Computed values

TaAsP, (100) film, about 12 Å thick (on the ordered crystal's own axes), with Sb for the outermost As
functional: PBEsol
work function: 4.67 eV

HfTiSi4 in Amm2, (010) surface, 5.4 Å film
functional: PBEsol
surface formation energy: 2.27 J/m^2

MgZn5S2Se3Te in Pm
functional: r2SCAN
electron effective mass: 0.16 m₀

rhombohedral WSSe in R3m, No. 160, 2D sheet, 3 layers
functional: LDA
remark: doubtful
CBM depth below vacuum: 5.33 eV

(110)-oriented monoclinic Nb6C5 surface, 9.1 Å film
functional: PBEsol
work function: 2.82 eV

CsCl-type MgRh
functional: PBEsol
near-Fermi-level density of states (DOS, window half-width ≈ 0.4 eV): 0.711 states/eV per atom

monoclinic InAlPAs in Pm, No. 6, germanium substitutional on arsenic (site 2 of 3), 1 in 6
functional: PBEsol
remark: doubtful: it includes the strain energy of another functional's geometry
ΔE_sub: 1.53 eV

tetragonal GaAl4As4P in I-4, No. 82
functional: GFN1-xTB (tight binding)
volume per atom: 22.0 Å3/atom

orthorhombic Zr2NbC3 in Immm, No. 71
functional: PBEsol
near-Fermi-level density of states (DOS, window half-width ≈ 0.4 eV): 0.270 states/eV per atom

rhombohedral ScSbSe2Te in R3m, No. 160
functional: rev-vdW-DF2
electron effective mass: 0.75 m₀

wurtzite MgTe in P63mc, neutral Mg vacancy, 36-atom cell
functional: r2SCAN
total spin magnetic moment of the cell: 2 μ_B
largest on-site spin moment: 0.229 μ_B

monoclinic BiSb3Se3Te3 in Pm, No. 6, 2D sheet, 2 layers
functional: PBE+D3(BJ)
remark: doubtful
valence band maximum below the vacuum level: 4.65 eV

(001)-oriented MnP-type nickel monosilicide surface, 11.0 Å film
functional: vdW-DF-cx
work function: 4.55 eV
experiment: NiSi (Pnma): work function = 4.84 eV

orthorhombic barium zirconate in Cmmm, No. 65, neutral oxygen vacancy defect (site 2 of 2), under +1.2% of biaxial strain in the (110) plane, 30-atom cell, from the pure elements
functional: PBE
formation enthalpy: 6.45 eV

hexagonal YNi5 in P6/mmm, No. 191, calcium substitutional on yttrium, 1 in 6
functional: r2SCAN
remark: doubtful: it includes the strain energy of another functional's geometry
ΔE_sub: 1.32 eV

trigonal Ti3CN2 in P-3m1, No. 164, neutral titanium vacancy defect (next to 6 N), 24-atom cell, from the pure elements
functional: MACE-MPA-0 (machine-learned potential)
formation enthalpy: 4.40 eV